Compound  Symmetry  System  Method  Result  experimental value
stannite-type Cu2HgSnSe4  -  -  r2SCAN  lattice parameter a 5.873 Å; cell parameter along the c axis 11.47 Å  a = 5.814 Å (tetragonal)
Sn2ZrF8  No. 12  Sn-site Bi, 1 in every 6 substituted  rVV10  lattice parameter a 10.56 Å; lattice parameter b 7.652 Å; cell parameter along the c axis 5.010 Å; average distance from the dopant site to its 5 nearest neighbors 2.489 Å; relative change in volume per atom 1.870 %  -
tetragonal BaTiO3  No. 99  Ti-site Hf, 12.5% Hf substitution  HSE06  lattice parameter a 3.986 Å; cell parameter along the c axis 4.089 Å; average distance from the dopant site to its 6 nearest neighbors 2.076 Å; relative change in volume per atom 1.085 %  -
ZrMnGe  No. 62  -  PBEsol  lattice parameter a 6.607 Å; lattice parameter b 3.702 Å; cell parameter along the c axis 7.704 Å; D_calc 7.713 g/cc; mean nearest-neighbor separation 2.535 Å; minimum nearest-neighbour distance 2.434 Å  -
CrB-type ScSi  -  Si-site Ru, 1 in every 14 substituted  r2SCAN  lattice parameter a 3.977 Å; lattice parameter b 9.907 Å; cell parameter along the c axis 3.698 Å; average distance from the dopant site to its 2 nearest neighbors 2.470 Å; relative change in volume per atom 0.717 %  -
Fe2PtNi4  No. 8  -  r2SCAN  lattice parameter a 8.405 Å; lattice parameter b 2.621 Å; cell parameter along the c axis 7.495 Å; D_calc 10.92 g/cc; mean nearest-neighbor separation 2.480 Å; ∠(a, c) of the conventional cell 94.17 deg  -
Ta8Zn  No. 139  -  r2SCAN  lattice parameter a 9.638 Å; cell parameter along the c axis 3.419 Å  -
Mg2Pb5S5Se2  No. 8  S-site Te (site 5 of 5), 1 in every 15 substituted  r2SCAN  lattice parameter a 7.146 Å; lattice parameter b 4.126 Å; cell parameter along the c axis 24.14 Å; average distance from the dopant site to its 6 nearest neighbors 3.064 Å; relative change in volume per atom 1.843 %  -
beta-SeO2  -  Se-site As (site 1 of 2), 1 in every 8 substituted  r2SCAN+rVV10  lattice parameter a 5.095 Å; lattice parameter b 4.461 Å; cell parameter along the c axis 7.356 Å; average distance from the dopant site to its 3 nearest neighbors 1.759 Å; relative change in volume per atom 0.011 %  -
Ta5Si3  No. 69  Si-site Sn (site 1 of 3), 1 in every 12 substituted  r2SCAN  lattice parameter a 9.289 Å; lattice parameter b 9.298 Å; cell parameter along the c axis 11.89 Å; average distance from the dopant site to its 10 nearest neighbors 2.857 Å; relative change in volume per atom 1.661 %  -
ordered Sn0.75Ge0.25S0.75Se1.25  No. 6  -  r2SCAN+D3(BJ)  lattice parameter a 6.418 Å; lattice parameter b 3.712 Å; cell parameter along the c axis 12.24 Å  -
Nb2PN  P63/mmc  Se substituting for P, 25% Se  PBEsol  lattice parameter a 3.272 Å; cell parameter along the c axis 11.55 Å; average distance from the dopant site to its 6 nearest neighbors 2.743 Å; relative change in volume per atom 2.342 %  -